compound  space group  system  method  result
SbB$_2$P$_3$  P3m1  -  r2SCAN  near-Fermi-level density of states (DOS, window half-width ≈ 0.2 eV) 0.165 states/eV per atom
TiMo  R-3m  at 6 GPa  r2SCAN  near-Fermi-level density of states (DOS, window half-width ≈ 0.2 eV) 1.090 states/eV per atom; avg. Fermi velocity v$_F$ 4.502 10⁵ m/s
Zn$_2$Ga$_2$Te$_5$  P-3m1  -  PBE+D3(BJ)  near-Fermi-level density of states (DOS, window half-width ≈ 0.2 eV) 0.415 states/eV per atom
HfN (hafnium nitride)  P6$_3$/mmc  at 5 GPa, started as P63/mmc  PBE  near-Fermi-level density of states (DOS, window half-width ≈ 0.2 eV) 0.249 states/eV per atom
PtCuSn$_2$  P-3m1  -0.8% biaxial strain in the (0001) plane  PBEsol  near-Fermi-level density of states (DOS, window half-width ≈ 0.2 eV) 0.347 states/eV per atom; avg. Fermi velocity v$_F$ 9.466 10⁵ m/s; avg. in-plane stress (+ = tension) -1.355 GPa
TaSn$_2$S$_3$Se$_3$  P3m1  at 0.5 GPa  optB88-vdW  near-Fermi-level density of states (DOS, window half-width ≈ 0.2 eV) 0.284 states/eV per atom
YRu$_2$Si$_2$  I4/mmm  -  PBE  near-Fermi-level density of states (DOS, window half-width ≈ 0.2 eV) 0.512 states/eV per atom
NbMoS3Se  P3m1  +0.5% uniaxial strain along [1-100]  PBE+D3(BJ)  near-Fermi-level density of states (DOS, window half-width ≈ 0.2 eV) 0.454 states/eV per atom; strain energy 0.194 meV atom⁻¹; applied uniaxial stress (σ > 0 for tension) 0.879 GPa